formula  case  functional  remark  result
non-defect O atom near the interface of a-InGaZnO$_4$ with an a-SiO$_2$ overlayer  0.8 Å into the amorphous InGaZnO4 from interface 1, total charge +1, reaction: O-H → H on another O, sought towards the channel's middle  HISS + transition-state theory with a kT/h prefactor  one path at one site in one model; may include a change elsewhere in the stack; not checked against measurements  log10(k$_{forward}$ [s⁻¹]), ZPE included, at 125 °C -2.3; log10(k$_{forward}$ [s⁻¹]), ZPE included, at 400 °C 4.2; decadic logarithm of the ZPVE-corrected rate constant of the reverse reaction in s⁻¹ at 125 °C 8.8; decadic logarithm of the ZPVE-corrected rate constant of the reverse reaction in s⁻¹ at 400 °C 10.7
reaction TiCp2* → Ti(Cp)* + (Cp)* on Al-terminated Al3Ti(110)  -  rev-vdW-DF2  -  breaking Ti-C bond distance at the TS 3.64 Å; transition-state imaginary-mode wavenumber with immobile slab atoms, sign dropped 30 1/cm; q$_{Bader}$(ads) at the TS -0.23 e; ZPE difference between transition state and initial state 0.01 eV